First-principles data

ZrSc$_2$N$_3$ in I4/mmm | r²SCAN | formation energy -2.1 eV/atom
metacinnabar (mercury sulfide) | r2SCAN+rVV10 | formation energy -0.2 eV/atom; vs experiment: formation enthalpy -0.28 eV/atom (black, cubic, 298 K)
ScB$_2$C in Pbam | r²SCAN | formation energy -0.7 eV/atom
Tl$_2$Hf$_5$B$_8$ in P$\bar{6}$m2 | r²SCAN | formation energy -0.8 eV/atom
Na$_8$K$_{10}$Ge$_{16}$O in P1 | HSE06 | formation energy -0.3 eV/atom
VCuK$_2$S$_4$ in Fddd | r²SCAN | formation energy -1.2 eV/atom
Ba2Sr2Ta3NbO14 in Cm | r²SCAN | formation energy -3.3 eV/atom
MgAgNaGeO$_4$ in Pc | r²SCAN | formation energy -1.9 eV/atom
Ni$_2$Li$_2$NaO$_4$ in C2/m | r2SCAN+U | formation energy -1.5 eV/atom
Bi8O13 in P1 | r²SCAN | formation energy -1.2 eV/atom
Pt$_7$FeCu$_6$Ca$_2$O$_{24}$ in P$\bar{1}$ | r2SCAN+U | formation energy -1.1 eV/atom
BaRu2SiC in Cmcm | GGA-PBEsol | formation energy -0.1 eV/atom
AlNiNb in F$\bar{4}$3m | r²SCAN | formation energy -0.4 eV/atom
ReScC$_2$ in P6$_3$/mmc | r²SCAN | formation energy -0.4 eV/atom
Nb$_8$CsSi$_2$Te$_8$ in P4/m | r2SCAN+rVV10 | formation energy -0.8 eV/atom
Zr$_{15}$AuBi$_{16}$O$_{56}$ in P1 | r²SCAN | formation energy -2.5 eV/atom
CrCo$_2$Ge Heusler alloy | r²SCAN | formation energy -0.1 eV/atom
Al$_5$Mg$_3$BiLa$_{12}$Se$_{27}$ in P1 | r²SCAN | formation energy -1.9 eV/atom
Ta8BiTe in I4mm | r2SCAN+rVV10 | formation energy -0.1 eV/atom
Zn$_{15}$Cu$_2$Zr$_2$ in R$\bar{3}$m | r²SCAN | formation energy -0.2 eV/atom
ZnLa$_2$O$_4$ in P4$_2$/ncm | HSE06 | formation energy -2.9 eV/atom
calcium oxide (CaO), spin polarization neglected | r²SCAN | formation energy -3.2 eV/atom; vs experiment: CaO (Fm-3m): formation enthalpy -635.09 kJ/mol
CaAs$_2$O$_6$ in C2/c | r²SCAN | formation energy -1.8 eV/atom
Sn$_6$SiO$_8$ in P6$_3$mc | HSE06 | formation energy -1.5 eV/atom
neodymium iridate pyrochlore | r²SCAN | formation energy -2.2 eV/atom
W$_5$Sr$_7$O$_{22}$ in P$\bar{1}$ | HSE06 | formation energy -2.7 eV/atom
N-YAM (Y$_4$Si$_2$O$_7$N$_2$) | r²SCAN | formation energy -3.2 eV/atom
WMnHgO$_6$ in P312 | r2SCAN+U | formation energy -1.7 eV/atom
Cr$_4$Gd$_4$SiO$_{20}$ in I4$_1$/amd | r²SCAN | formation energy -2.7 eV/atom
La$_{24}$RaAs$_{23}$ in I422 | r2SCAN+rVV10 | formation energy -1.5 eV/atom
Ag$_2$SrO$_2$ in I4$_1$/amd | r²SCAN | formation energy -1.3 eV/atom
Y8(CN2)3N6 in P-31m | HSEsol | formation energy -1.4 eV/atom